## RbAuThSe3 (Cmcm)
r2SCAN+rVV10 results
effective hole mass parallel to a: 0.35 m_0
m$_{h}$* along c: 1.4 m_0
hole effective mass along the b axis: 34 m_0

## Rb$_{2}$UAs$_{2}$S$_{6}$ (C2/m, no. 12)
r2SCAN+rVV10 results
hole effective mass along the b axis: 1.1 m_0
m$_{h}$* along c: 1.4 m_0
m$_{h}$* normal to the bc plane: 11 m_0

## BiCrTaO6 (No. 35)
r2SCAN+U results
hole effective mass along the b axis: 0.60 m_0
m$_{h}$* along c: 3.1 m_0
effective hole mass parallel to a: 8.5 m_0

## NaPbAlF$_{6}$ (P$\bar{3}$1c, no. 163)
DFT (r2SCAN) results
effective mass of holes in the a–b plane: 1.8 m_0
m$_{h}$* along c: 1.0 m_0

## CaV4O6 (P21/m)
r2SCAN+U results
hole effective mass along the b axis: 2.6 m_0
hole band mass in a direction inclined at 26° to [001]: 4.2 m_0

## Cs$_{4}$Au$_{6}$S$_{5}$ (P31m, no. 157)
r2SCAN+rVV10 results
effective mass of holes in the a–b plane: 5.9 m_0
m$_{h}$* along c: 5.5 m_0

## TeSe2O6 (R3)
r2SCAN+rVV10 results
effective mass of holes in the a–b plane: 0.44 m_0
m$_{h}$* along c: 1.6 m_0

## K2Y4Cu4S9 (C2/m)
DFT (r2SCAN) results
hole effective mass along the b axis: 0.59 m_0
hole mass 7° off [10$\bar{1}$]: 2.0 m_0
hole mass 2° off [101]: 2.7 m_0

## C$_{9}$H$_{8}$MgN$_{2}$O$_{6}$ (Cc, no. 9)
r2SCAN+rVV10 results
hole band mass in a direction inclined at 10° to [001]: 3.3 m_0
hole effective mass at 10° from the a* axis: 7.2 m_0

## FrCuAu2S2 (C2/m)
r2SCAN+rVV10 results
m$_{h}$* (7° from a): 0.39 m_0
hole effective mass along the b axis: 0.53 m_0
effective mass of holes at 7° to the ab-plane normal: 1.7 m_0

## K$_{3}$Cu$_{3}$Nb$_{2}$S$_{8}$ (C2/c, no. 15)
r2SCAN+rVV10 results
hole effective mass along the b axis: 1.0 m_0
hole effective mass at 7° from the a* axis: 21 m_0
hole band mass in a direction inclined at 7° to [001]: 41 m_0

## RbTlTeSe$_{4}$ (Cm, no. 8)
r2SCAN+rVV10 results
hole band mass in a direction inclined at 5° to [001]: 0.55 m_0
hole effective mass along the b axis: 0.75 m_0
hole effective mass at 5° from the a* axis: 1.6 m_0

## Sr$_{6}$Ir(CN$_{2}$)$_{2}$N$_{3}$ (P2$_{1}$2$_{1}$2, no. 18)
DFT (r2SCAN) results
effective hole mass parallel to a: 5.3 m_0
m$_{h}$* along c: 43 m_0

## Cs$_{3}$GaS$_{3}$ (C2/m, no. 12)
r2SCAN+rVV10 results
hole mass 2° off [101]: 5.1 m_0
hole mass 8° off [10$\bar{1}$]: 7.2 m_0
hole effective mass along the b axis: 16 m_0

## Co$_{2}$Mn$_{3}$S$_{8}$ (C2/m, no. 12)
DFT (r2SCAN) results
m$_{h}$* (2° from a): 1.1 m_0
hole effective mass along the b axis: 2.2 m_0
effective mass of holes at 2° to the ab-plane normal: 6.1 m_0

## SrCaCd2F8 (I-4m2)
DFT (r2SCAN) results
effective mass of holes in the a–b plane: 3.3 m_0
m$_{h}$* along c: 6.8 m_0